rev-vdW-DF2 on r2SCAN+rVV10 geometries gives the reaction Si-O + HF → Si-F + H-O of one molecule with one Si-O bond in amorphous SiOCN with 11% H (modelled as Si40O40N18C10H14) (mean over 3 typical bonds) (remark: barely checked against measurements; the glass is a bond-switching model; probably about 0.2 eV too low, to judge by coupled cluster on molecules; at some sites the attacked bond doesn't fully break; at some sites a higher saddle may lie on the way) an energy of the transition state with respect to the separated reactants (free molecule and glass) of 1.17 eV and a barrier height from the molecule's lowest-energy configuration adjacent to the bond of 1.70 eV.
r2SCAN-D4//ωB97X-D3(BJ) predicts that the gas-phase dissociative ionization e⁻ + Ir(EtCp)(C2H4)2 → Ir(C2H4)2⁺ + EtCp + 2 e⁻ (remark: not checked against measurements; a ground state's spin is unsure) has a 0 K thermochemical threshold energy of 11.06 eV.
r²SCAN gives polar orthorhombic (Pca21) ZrO2 with In on 6.25% of the cation sites and compensating vacancies on 1.56% of the O sites (stress-free, one quasi-random Zr30In2O63 cell) (remark: not checked against measurements) a K_VRH of 203 GPa and a GH of 98 GPa.
r2SCAN (VASP) gives P-site Ge at the (111) ISF in InP (space group F-43m, No. 216) (q = -1) a Q_Bader(Ge), site nearest the fault plane of -0.5 e, a minimum Ge–In separation for the site nearest the fault plane of 2.566 Å, a Ge off-site displacement (site nearest the fault plane) of 0.01 Å, a germanium Bader net charge away from the fault (bulk-like site) of -0.5 e, a minimum Ge–In distance far from the fault plane of 2.563 Å and a Ge off-site displacement (far from the fault plane) of 0.00 Å.
GGA-PBEsol predicts that the hop of a host Al atom into an adjacent Al vacancy in Al3Cu2 (space group P-3m1, No. 164) (2.94 Å hop of Al from Wyckoff position 1a to Wyckoff position 2d, jump vector (0.33, 0.67, 0.35) in fractional coordinates) (remark: not checked against measurements) has an activation barrier for the jump of 0.43 eV and a saddle-point energy relative to the final state of the forward jump of 0.63 eV.
r2SCAN molecular dynamics predicts that the Al recoil in Al2O3 (corundum-type, 6-fold O coordination, 190-atom cell, T = 0 K, launched along [1 -0.12 -0.88 -0.05] at 38° to the vector to a bonded neighbor, aimed to pass 0.8 Å from the Al atom 2.7 Å ahead) (remark: this method missed its lab check in oxides) has a displacement threshold energy Ed for creating a stable defect of any kind of 77.5 eV and a threshold displacement energy for Frenkel pair formation (not necessarily involving the struck atom) of 77.5 eV.
GGA-PBEsol gives the P21/c monoclinic phase of Hf0.5Zr0.5O2 with Ce dopants occupying 6.25% of cation sites (in-plane lattice fixed to the polar phase's (001) plane at -1% biaxial strain, most stable orientation of this phase, one Hf15Zr15Ce2O64 special quasirandom structure) (remark: not checked against measurements) a smallest pseudocubic lattice constant of 5.011 Å, an intermediate pseudocubic lattice constant of 5.208 Å and a longest edge of the pseudocubic cell of 5.341 Å.
scalar-relativistic LDA gives an isolated system of one neutral phosphorus atom and one neutral scandium atom (lowest-energy electronic solution found, classical scattering integral over the repulsive part of the pair potential, energy as ECM) (remark: not checked against measurements) a momentum-transfer cross section at 100 eV of 3.20 Å², a momentum-transfer cross section at 300 eV of 1.88 Å², a momentum-transfer cross section at 1000 eV of 0.834 Å² and a momentum-transfer cross section at 3000 eV of 0.367 Å².